Calculated properties

compound, case, theory, remark, "DW migration barrier, defect-free, same wall area [eV]"
La in place of Zr paired with a vacancy of O at the 180° domain wall on (010) in polar orthorhombic (Pca21) ZrO2, "with the tetragonal pattern reversed and the polar layers in register, which is locally Pbca, charge +1, defect at (0, 0, 0) and (-0.25, -0.25, -0.25) of the non-polar parent's cell, 3-fold O site, one defect per 54 Å² of wall, wall moving with oxygen crossing the cation plane", r2SCAN on r2SCAN+rVV10 geometries, not checked against measurements, 0.688
Ta in place of Ti at the 180° domain wall on (100) in tetragonal BaTiO3, "with a and b clamped to SrTiO3, charge +1, defect at (0.5, 0.5, 0.5) of the non-polar parent's cell, one defect per 65 Å² of wall, wall moving held flat", r2SCAN on r2SCAN+rVV10 geometries, not checked against measurements, 0.312